DFT results

Q: What does r2SCAN meta-GGA give for the (100) surface plane of silver aluminum vanadium oxide Ag4AlVO6 [Pmn21, No. 31]?
A: The E_surf is 0.25 J/m².

Q: What does r²SCAN+rVV10 give for the (201) surface plane of As2TeSeS [Cc, No. 9]?
A: The E_surf is 0.24 J/m².

Q: What does r²SCAN+rVV10 give for the (11-20) surface plane of Hg4Po3Te [P3121, No. 152]?
A: The E_surf is 0.35 J/m².

Q: What does r²SCAN+rVV10 give for the (111) surface plane of intermetallic LiZnIn3Bi4 [P-42m, No. 111]?
A: The E_surf is 0.52 J/m².

Q: What does r2SCAN meta-GGA give for the (210) surface of AlPO4 [Fd-3m]?
A: The E_surf is 0.82 J/m².

Q: What does r2SCAN meta-GGA give for the (1-10) surface plane of Cd3InCr8AsSe3S12 [P1, No. 1] (remark: may be polar)?
A: The E_surf is 0.72 J/m².

Task: estimate the r2SCAN meta-GGA result for the (103) surface plane of protactinium manganese cobalt silicide PaMnCoSi2 [P4/nmm, No. 129].
Answer: E_surf 1.79 J/m²

Task: estimate the r2SCAN meta-GGA result for the (0001) surface plane of titanium iron antimonide Ti5FeSb3 [P63/mcm, No. 193] (remark: perhaps lowered by a distortion).
Answer: E_surf 1.30 J/m²

Task: estimate the r2SCAN meta-GGA result for the (10-1) surface of Cd7Cr22S40 [C2].
Answer: E_surf 0.81 J/m²

Q: What does r²SCAN+rVV10 give for the (20-1) surface plane of BiMo2O7(O3) [P21/m, No. 11]?
A: The E_surf is 0.31 J/m².

Task: estimate the r2SCAN meta-GGA result for the (10-1) surface plane of Gd2SiO5 [P21/c, No. 14].
Answer: E_surf 0.87 J/m²

Task: estimate the r2SCAN meta-GGA result for the (101) surface plane of YPON2 [Pnma, No. 62] (remark: perhaps lowered by a distortion).
Answer: E_surf 0.38 J/m²

Q: What does r2SCAN meta-GGA give for the (201) surface plane of intermetallic CeSm2Ru2 [C2/c, No. 15]?
A: The E_surf is 1.09 J/m².

Task: estimate the r2SCAN meta-GGA result for the (100) surface plane of intermetallic MoMn [Fd-3m, No. 227].
Answer: E_surf 2.41 J/m²

Q: What does r2SCAN meta-GGA give for the (01-12) surface plane of hafnium tin fluoride HfSnF6 [R-3, No. 148]?
A: The E_surf is 0.08 J/m².

Q: What does r2SCAN meta-GGA give for the (116) surface plane of gallium aluminum vanadium oxide GaAl2V3O12 [I-4, No. 82]?
A: The E_surf is 0.80 J/m².